When the V_O defect in rhombohedral GeLa2MgO6 (R-3) is calculated with the study of a defect (r2SCAN, against HSE06's band edges), the defect's formation energy in mid-gap, under the growth that favours it is 1.57 eV. We ran the study of a defect (r2SCAN, against HSE06's band edges) on Ir on Si's site in BeCdSi2As4 (I-4) and found that its defect's formation energy in mid-gap, under the growth that favours it is 2.35 eV. When the H_i defect in orthorhombic As2K2Pt (Cmcm) is calculated with the study of a defect (r2SCAN, against HSE06's band edges), the defect's formation energy in mid-gap, under the growth that favours it is 1.21 eV. When interstitial Al in PbS (Cmcm) is calculated with the study of a defect (r2SCAN+rVV10, against HSE06's band edges), the defect's formation energy in mid-gap, under the growth that favours it is 0.35 eV and the interstitial's formation energy in mid-gap, from its element is -1.01 eV. We ran the study of a defect (r2SCAN, against HSE06's band edges) on the Mo_Ta defect in orthorhombic N3TaZr (Pnma) and found that its defect's formation energy in mid-gap, under the growth that favours it is 0.41 eV and its defect's formation energy in mid-gap on its cheapest site, under the growth that favours it is 0.41 eV. We ran the study of a defect (r2SCAN, against HSE06's band edges) on Si on P's site in MgGeP2 (I-42d) and found that its defect's formation energy in mid-gap, under the growth that favours it is 2.27 eV. When the Cl_i defect in tetragonal Al2GeN4Zn (I-42m) is calculated with the study of a defect (r2SCAN, against HSE06's band edges), the defect's formation energy in mid-gap, under the growth that favours it is 8.38 eV and the interstitial's formation energy in mid-gap, from its element is 6.31 eV. When the Al_i defect in orthorhombic Ba5O14Sc6 (Cmc21) is calculated with the study of a defect (r2SCAN, against HSE06's band edges, with one trapped carrier's self-interaction removed), the defect's formation energy in mid-gap, under the growth that favours it is -2.53 eV and the interstitial's formation energy in mid-gap, from its element is -3.44 eV. We ran the study of a defect (r2SCAN+rVV10, against HSE06's band edges) on the Bi_Se defect in orthorhombic CuGaSeTe (I212121) and found that its defect's formation energy in mid-gap, under the growth that favours it is 1.29 eV. We ran the study of a defect (r2SCAN, against HSE06's band edges) on Ag incorporated on the Be sublattice in tetragonal MgBeSn2P4 (I-4) and found that its defect's formation energy in mid-gap, under the growth that favours it is 0.81 eV and its defect's formation energy in mid-gap on its cheapest site, under the growth that favours it is 0.81 eV. When the As_Se defect in orthorhombic KNaSe (Pnma) is calculated with the study of a defect (r2SCAN+rVV10, against HSE06's band edges), the defect's formation energy in mid-gap, under the growth that favours it is 0.73 eV. When the Zn_i defect in epsilon-bismuth oxide is calculated with the study of a defect (r2SCAN, against HSE06's band edges), the defect's formation energy in mid-gap, under the growth that favours it is 1.11 eV and the interstitial's formation energy in mid-gap, from its element is -0.03 eV. We ran the study of a defect (r2SCAN, against HSE06's band edges) on Zn on In's site in chalcopyrite CuInS2 (I-42d) and found that its defect's formation energy in mid-gap, under the growth that favours it is 0.23 eV. We ran the study of a defect (r2SCAN, against HSE06's band edges) on the Cu_Al defect in tetragonal Al4C2SSe (I-4) and found that its defect's formation energy in mid-gap, under the growth that favours it is 3.47 eV. When the Zn_Al defect in tetragonal Sr12Al14O33 (S12A7) (I-4) is calculated with the study of a defect (r2SCAN, against HSE06's band edges, with one trapped carrier's self-interaction removed), the defect's formation energy in mid-gap, under the growth that favours it is -0.48 eV. When interstitial Be in BeCN2 (I-4m2) is calculated with the study of a defect (r2SCAN, against HSE06's band edges), the defect's formation energy in mid-gap, under the growth that favours it is 2.00 eV and the interstitial's formation energy in mid-gap, from its element is 0.03 eV. We ran the study of a defect (r2SCAN, against HSE06's band edges) on the Mg_i defect in rhombohedral BaCa6O17P4 (R-3m) and found that its defect's formation energy in mid-gap, under the growth that favours it is 2.43 eV and its interstitial's formation energy in mid-gap, from its element is 0.69 eV. When the Ni_B defect in zinc-blende boron phosphide is calculated with the study of a defect (r2SCAN, against HSE06's band edges), the defect's formation energy in mid-gap, under the growth that favours it is 2.56 eV. We ran the study of a defect (r2SCAN, against HSE06's band edges) on the Cu_i defect in rhombohedral Ge64Pd (R-3m) and found that its defect's formation energy in mid-gap, under the growth that favours it is 1.45 eV and its interstitial's formation energy in mid-gap, from its element is 1.45 eV. We ran the study of a defect (r2SCAN, against HSE06's band edges) on the Br_i defect in monoclinic lanthanum dititanate and found that its defect's formation energy in mid-gap, under the growth that favours it is 5.21 eV and its interstitial's formation energy in mid-gap, from its element is 4.13 eV. We ran the study of a defect (r2SCAN, against HSE06's band edges) on interstitial Zn in Ba2Si3O8 (P21) and found that its defect's formation energy in mid-gap, under the growth that favours it is 1.27 eV and its interstitial's formation energy in mid-gap, from its element is 1.27 eV. When interstitial H in Sr2GeO4 (Pna21) is calculated with the study of a defect (r2SCAN, against HSE06's band edges), the defect's formation energy in mid-gap, under the growth that favours it is 0.50 eV. We ran the study of a defect (r2SCAN, against HSE06's band edges) on the P_S defect in monoclinic CdCuGaS3 (Cm) and found that its defect's formation energy in mid-gap, under the growth that favours it is 0.83 eV and its defect's formation energy in mid-gap on its cheapest site, under the growth that favours it is 0.39 eV. We ran the study of a defect (r2SCAN+rVV10, against HSE06's band edges) on interstitial Na in Mg4Se3S (R3m) and found that its defect's formation energy in mid-gap, under the growth that favours it is 0.11 eV and its interstitial's formation energy in mid-gap, from its element is -0.35 eV. We ran the study of a defect (r2SCAN+rVV10, against HSE06's band edges) on Tl on Cd's site in HgCd2S3 (Cc) and found that its defect's formation energy in mid-gap, under the growth that favours it is -0.10 eV. We ran the study of a defect (r2SCAN+rVV10, against HSE06's band edges, with one trapped carrier's self-interaction removed) on the Ge_Bi defect in orthorhombic Ba3Bi3Sc (Cmce) and found that its defect's formation energy in mid-gap, under the growth that favours it is 1.30 eV and its defect's formation energy in mid-gap on its cheapest site, under the growth that favours it is 1.30 eV. When the Ag_Cd defect in wurtzite cadmium telluride is calculated with the study of a defect (r2SCAN+rVV10, against HSE06's band edges), the defect's formation energy in mid-gap, under the growth that favours it is 0.27 eV. We ran the study of a defect (r2SCAN+rVV10, against HSE06's band edges) on the H_i defect in monoclinic Ag2GeHgSe2Te2 (C2) and found that its defect's formation energy in mid-gap, under the growth that favours it is 1.20 eV. When the V_O defect in orthorhombic GaLa3O6 (Cmc21) is calculated with the study of a defect (r2SCAN, against HSE06's band edges), the defect's formation energy in mid-gap, under the growth that favours it is 0.53 eV. We ran the study of a defect (r2SCAN, against HSE06's band edges) on the Cu_Hg defect in orthorhombic AgHgO4P (Fdd2) and found that its defect's formation energy in mid-gap, under the growth that favours it is 0.50 eV. We ran the study of a defect (r2SCAN, against HSE06's band edges) on the Fe_i defect in tetragonal AlCu2GaS4 (I-4) and found that its defect's formation energy in mid-gap, under the growth that favours it is 2.60 eV and its interstitial's formation energy in mid-gap, from its element is 2.60 eV. When the B_C defect in triclinic C18F16 (P-1) is calculated with the study of a defect (r2SCAN+rVV10, against HSE06's band edges), the defect's formation energy in mid-gap, under the growth that favours it is 1.25 eV.